Simulation summary

* BaB2O4 (R3c), -1% uniaxial strain along [0001]: M11 computed energy band gap 11.74 eV [experiment: unstrained BaB2O4 (β, R3c): band gap 6.2 eV]
* hexagonal ScIrNiGa (P63mc): PBEsol+DMFT computed energy band gap 0.00 eV
* TaNi3 (Pm-3m): DFT-PBEsol computed energy band gap 0.00 eV
* α-boric oxide (P3121), -3% uniaxial deformation along [0001]: HSE06@PBE computed energy band gap 8.59 eV [experiment: unstrained B2O3 (α, hexagonal, P3121): band gap 9.0 eV]
* In6Al2Sb3As5 (R3m), at 4 GPa: hybrid DFT (HSE06) computed energy band gap 0.27 eV
* hexagonal Mo3VS8 (P63/mmc): HSE12s computed energy band gap 0.00 eV
* orthorhombic indium sesquioxide (In2O3) (Cmc21), biaxially strained by -3% in the (001) plane: evGW0@r2SCAN computed energy band gap 3.01 eV [experiment: unstrained In2O3 (cubic, Ia-3): band gap 2.8 eV]
* monoclinic AgAuN2O6 (P2), at 8 GPa: DFT (r2SCAN) computed energy band gap 1.27 eV